Computed values

According to HSE06//r2SCAN+rVV10, the removal of one surface atom as SiF(g) on H-saturated 4H-SiC(000-1) (one H on each topmost C) after 1.0 HF/nm² of adsorption (0.98 nm^2 surface supercell) (remark: not checked against measurements; a rebuilt layer, which a real surface needn't reach; an upper bound; on the hexagonally stacked one of this polytype's two terraces) has a ΔE_removal at the most favorable site found, with any ligands drawn from the surface of 9.06 eV.

According to rev-vdW-DF2//r2SCAN+rVV10, the removal of one surface atom as GeS(g) on S adsorbed on clean Ge(100)-p(2×2) with tilted dimers, 12.5 atoms/nm² (1.28 nm^2 surface supercell) (remark: not checked against measurements; a rebuilt layer, which a real surface needn't reach; an upper bound) has a ΔE_removal at the most favorable site found, with any ligands drawn from the surface of 2.38 eV.

At the HSE06//r2SCAN+rVV10 level, the removal of one surface atom as SiF(g) on Si(111) covered by 1 ML F (one per top Si atom) (1.15 nm^2 surface supercell) (remark: not checked against measurements; an upper bound) shows a ΔE_removal at the most favorable site found, with any ligands drawn from the surface of 6.03 eV.

At the r2SCAN+rVV10 level, the removal of one surface atom as NH3(g) on bare TaN(100) in the cubic structure following hydrogen adsorption, 20.8 × 10¹⁴ cm⁻² H added (0.77 nm^2 surface supercell) (remark: not checked against measurements; a rebuilt layer, which a real surface needn't reach; an upper bound; r2SCAN+rVV10's magnetism here may be an artefact; the slab may be too thin; the starting surface has a lower form) shows a ΔE_removal at the most favorable site found, with any ligands drawn from the surface of 4.73 eV.

At the HSE06//r2SCAN+rVV10 level, the removal of one surface atom as CH2(g) on diamond(100)-2×1 with two H per dimer (one per atom) and an adsorbed HF coverage of 1.0 nm⁻² (1.01 nm^2 surface supercell) (remark: not checked against measurements; a rebuilt layer, which a real surface needn't reach; an upper bound) shows a ΔE_removal at the most favorable site found, with any ligands drawn from the surface of 6.16 eV.

At the rev-vdW-DF2//r2SCAN+rVV10 level, the removal of one surface atom as IrO2(g) on O-covered Ir(100) at a coverage of 10.2 O atoms/nm², starting from the clean surface (1.18 nm^2 surface supercell) (remark: not checked against measurements; a rebuilt layer, which a real surface needn't reach; an upper bound) shows a ΔE_removal at the most favorable site found, with any ligands drawn from the surface of 4.78 eV.

At the r2SCAN+rVV10 level, the removal of one surface atom as RuF5(g) on F-covered Ru(10-10) at a coverage of 13.1 F atoms/nm², starting from the clean surface (0.92 nm^2 surface supercell) (remark: not checked against measurements; an upper bound; its electronic state is in doubt; r2SCAN+rVV10's magnetism here may be an artefact) shows a ΔE_removal at the most favorable site found, with any ligands drawn from the surface of 6.23 eV.

At the rev-vdW-DF2//r2SCAN+rVV10 level, the removal of one surface atom as W(g) on Br-covered W(110) at a coverage of 3.5 Br atoms/nm², starting from the clean surface (0.85 nm^2 surface supercell) (remark: not checked against measurements; an upper bound) shows a ΔE_removal at the most favorable site found, with any ligands drawn from the surface of 9.89 eV.

At the RPBE//r2SCAN+rVV10 level, the removal of one surface atom as SiCl2(g) on Si0.5Ge0.5(100) with the buckled-dimer p(2×2) reconstruction, originally bare, with an adsorbed Cl density of 8.2 atoms nm⁻² (1.23 nm^2 surface supercell) (remark: not checked against measurements; a rebuilt layer, which a real surface needn't reach; an upper bound; one random arrangement of the alloy) shows a ΔE_removal at the most favorable site found, with any ligands drawn from the surface of 1.88 eV.

According to RPBE//r2SCAN+rVV10, the removal of one surface atom as NF3(g) on initially clean (100) surface of NbN after 5.2 N per nm² have each been replaced by 3 F (0.78 nm^2 surface supercell) (remark: not checked against measurements; a rebuilt layer, which a real surface needn't reach; an upper bound; the slab may be too thin) has a ΔE_removal at the most favorable site found, with any ligands drawn from the surface of 12.74 eV.